With DFT (LDA), we obtain for a sheet of CuAlPBr (R3m) (4 layers) a density of electronic states g(E) within roughly 0.2 eV on either side of the Fermi level of 0.460 states/eV per atom. With DFT-PBE, we obtain for the (001) surface of Ta4N5 (I4/m) (6.4 Å film) a density of electronic states g(E) within roughly 0.2 eV on either side of the Fermi level of 0.342 states/eV per atom. With DFT (r2SCAN), we obtain for a (10-10)-oriented VMoN2 surface (P6_3/mmc, no. 194) (4.8 Å thick) a density of electronic states g(E) within roughly 0.2 eV on either side of the Fermi level of 0.540 states/eV per atom. Calculations on a (11-20)-oriented Ni2PAs surface (P-6m2, no. 187) (5.2 Å thick) with DFT-PBE yield a density of electronic states g(E) within roughly 0.2 eV on either side of the Fermi level of 0.405 states/eV per atom.